V2Co3O8 (Cmc2_1, orthorhombic) by r²SCAN+U -> one-dimensional r.m.s. amplitude of vibration of cobalt atoms at 298 K 0.074 Å, one-dimensional r.m.s. amplitude of vibration of vanadium atoms at 298 K 0.064 Å, one-dimensional r.m.s. amplitude of vibration of oxygen atoms at 298 K 0.083 Å
La3CuSnS7 (P63) by r2SCAN -> one-dimensional r.m.s. amplitude of vibration of lanthanum atoms at 298 K 0.093 Å, one-dimensional r.m.s. amplitude of vibration of copper atoms at 298 K 0.120 Å, one-dimensional r.m.s. amplitude of vibration of tin atoms at 298 K 0.094 Å, one-dimensional r.m.s. amplitude of vibration of sulfur atoms at 298 K 0.098 Å
Al2O3 (C2/m, monoclinic) by r2SCAN -> one-dimensional r.m.s. amplitude of vibration of aluminum atoms at 298 K 0.069 Å, one-dimensional r.m.s. amplitude of vibration of oxygen atoms at 298 K 0.077 Å
CrCuTeO6 (P4_2nm, tetragonal) by r2SCAN -> one-dimensional r.m.s. amplitude of vibration of copper atoms at 298 K 0.061 Å, one-dimensional r.m.s. amplitude of vibration of chromium atoms at 298 K 0.058 Å, one-dimensional r.m.s. amplitude of vibration of tellurium atoms at 298 K 0.052 Å, one-dimensional r.m.s. amplitude of vibration of oxygen atoms at 298 K 0.079 Å
B33 HfNi (Cmcm) by r2SCAN -> one-dimensional r.m.s. amplitude of vibration of hafnium atoms at 298 K 0.076 Å, one-dimensional r.m.s. amplitude of vibration of nickel atoms at 298 K 0.084 Å
CsCuO2 (Cmcm) by r2SCAN -> one-dimensional r.m.s. amplitude of vibration of cesium atoms at 298 K 0.152 Å, one-dimensional r.m.s. amplitude of vibration of copper atoms at 298 K 0.118 Å, one-dimensional r.m.s. amplitude of vibration of oxygen atoms at 298 K 0.146 Å
CaAsP2 (P-1, triclinic) by r2SCAN -> one-dimensional r.m.s. amplitude of vibration of calcium atoms at 298 K 0.107 Å, one-dimensional r.m.s. amplitude of vibration of arsenic atoms at 298 K 0.095 Å, one-dimensional r.m.s. amplitude of vibration of phosphorus atoms at 298 K 0.093 Å
RhMgF6 (R-3, rhombohedral) by r2SCAN -> one-dimensional r.m.s. amplitude of vibration of magnesium atoms at 298 K 0.096 Å, one-dimensional r.m.s. amplitude of vibration of rhodium atoms at 298 K 0.081 Å, one-dimensional r.m.s. amplitude of vibration of fluorine atoms at 298 K 0.115 Å
BaMnS2O8 (R-3, rhombohedral) by r²SCAN+U -> one-dimensional r.m.s. amplitude of vibration of barium atoms at 298 K 0.098 Å, one-dimensional r.m.s. amplitude of vibration of manganese atoms at 298 K 0.092 Å, one-dimensional r.m.s. amplitude of vibration of sulfur atoms at 298 K 0.083 Å, one-dimensional r.m.s. amplitude of vibration of oxygen atoms at 298 K 0.109 Å
AgFeSe2O8 (C2/m, monoclinic) by r²SCAN+U -> one-dimensional r.m.s. amplitude of vibration of silver atoms at 298 K 0.162 Å, one-dimensional r.m.s. amplitude of vibration of iron atoms at 298 K 0.096 Å, one-dimensional r.m.s. amplitude of vibration of selenium atoms at 298 K 0.093 Å, one-dimensional r.m.s. amplitude of vibration of oxygen atoms at 298 K 0.131 Å
Sc4As3S (Cmmm) by r2SCAN -> one-dimensional r.m.s. amplitude of vibration of scandium atoms at 298 K 0.081 Å, one-dimensional r.m.s. amplitude of vibration of arsenic atoms at 298 K 0.072 Å, one-dimensional r.m.s. amplitude of vibration of sulfur atoms at 298 K 0.077 Å
ZrTi2Ni9 (R-3m) by r2SCAN -> one-dimensional r.m.s. amplitude of vibration of zirconium atoms at 298 K 0.060 Å, one-dimensional r.m.s. amplitude of vibration of titanium atoms at 298 K 0.068 Å, one-dimensional r.m.s. amplitude of vibration of nickel atoms at 298 K 0.067 Å
α-Rh2O3 by r2SCAN -> one-dimensional r.m.s. amplitude of vibration of rhodium atoms at 298 K 0.047 Å, one-dimensional r.m.s. amplitude of vibration of oxygen atoms at 298 K 0.061 Å
FeTe (Cmme, orthorhombic) by r²SCAN+rVV10 -> one-dimensional r.m.s. amplitude of vibration of iron atoms at 298 K 0.112 Å, one-dimensional r.m.s. amplitude of vibration of tellurium atoms at 298 K 0.112 Å
Ag2Ba2SeSF2 (P4mm, tetragonal) by r2SCAN -> one-dimensional r.m.s. amplitude of vibration of silver atoms at 298 K 0.151 Å, one-dimensional r.m.s. amplitude of vibration of barium atoms at 298 K 0.097 Å, one-dimensional r.m.s. amplitude of vibration of selenium atoms at 298 K 0.104 Å, one-dimensional r.m.s. amplitude of vibration of sulfur atoms at 298 K 0.108 Å, one-dimensional r.m.s. amplitude of vibration of fluorine atoms at 298 K 0.111 Å
AgCaSb (P6_3mc, hexagonal) by r²SCAN+rVV10 -> one-dimensional r.m.s. amplitude of vibration of calcium atoms at 298 K 0.107 Å, one-dimensional r.m.s. amplitude of vibration of silver atoms at 298 K 0.129 Å, one-dimensional r.m.s. amplitude of vibration of antimony atoms at 298 K 0.092 Å
Ag(C4H4N2)(NO2) (C2/c, monoclinic) by r²SCAN+rVV10 -> one-dimensional r.m.s. amplitude of vibration of silver atoms at 298 K 0.178 Å, one-dimensional r.m.s. amplitude of vibration of carbon atoms at 298 K 0.160 Å, one-dimensional r.m.s. amplitude of vibration of oxygen atoms at 298 K 0.214 Å, one-dimensional r.m.s. amplitude of vibration of nitrogen atoms at 298 K 0.171 Å, one-dimensional r.m.s. amplitude of vibration of hydrogen atoms at 298 K 0.220 Å
Fe2RbSe3 (Cmcm, orthorhombic) by r²SCAN+rVV10 -> one-dimensional r.m.s. amplitude of vibration of rubidium atoms at 298 K 0.166 Å, one-dimensional r.m.s. amplitude of vibration of iron atoms at 298 K 0.117 Å, one-dimensional r.m.s. amplitude of vibration of selenium atoms at 298 K 0.134 Å
InCu4Mg (F-43m, cubic) by r2SCAN -> one-dimensional r.m.s. amplitude of vibration of magnesium atoms at 298 K 0.101 Å, one-dimensional r.m.s. amplitude of vibration of copper atoms at 298 K 0.091 Å, one-dimensional r.m.s. amplitude of vibration of indium atoms at 298 K 0.091 Å
MgSrSi2 (Pnma, orthorhombic) by r2SCAN -> one-dimensional r.m.s. amplitude of vibration of strontium atoms at 298 K 0.091 Å, one-dimensional r.m.s. amplitude of vibration of magnesium atoms at 298 K 0.095 Å, one-dimensional r.m.s. amplitude of vibration of silicon atoms at 298 K 0.088 Å
TaRu7 (P-6m2) by r2SCAN -> one-dimensional r.m.s. amplitude of vibration of tantalum atoms at 298 K 0.055 Å, one-dimensional r.m.s. amplitude of vibration of ruthenium atoms at 298 K 0.054 Å
Al9Ir2 (P2_1/c, monoclinic) by r2SCAN -> one-dimensional r.m.s. amplitude of vibration of iridium atoms at 298 K 0.056 Å, one-dimensional r.m.s. amplitude of vibration of aluminum atoms at 298 K 0.094 Å
Co2Ta4N (Fd-3m, cubic) by r2SCAN -> one-dimensional r.m.s. amplitude of vibration of tantalum atoms at 298 K 0.054 Å, one-dimensional r.m.s. amplitude of vibration of cobalt atoms at 298 K 0.068 Å, one-dimensional r.m.s. amplitude of vibration of nitrogen atoms at 298 K 0.059 Å
BeNa6S4 (P6_3mc, hexagonal) by r2SCAN -> one-dimensional r.m.s. amplitude of vibration of sodium atoms at 298 K 0.134 Å, one-dimensional r.m.s. amplitude of vibration of beryllium atoms at 298 K 0.108 Å, one-dimensional r.m.s. amplitude of vibration of sulfur atoms at 298 K 0.106 Å